Crystal & Space group & Theory & Heat of formation [eV/atom] \\
\hline
Ga2 Se1 Te1 & No. 8 & PET-OMat-S+D3(BJ) (machine-learned potential) & -0.42 \\
PdIrGe & P63/mmc & LDA & -0.11 \\